Simulation summary

r2SCAN+rVV10 gives the (001) surface of InGaAlSb3 (Imm2) a specific surface energy of 0.79 J/m².
r2SCANh predicts that lithium zinc antimonide (LiZnSb) (F-43m) has an average volume per atom of 21.3 Å3/atom.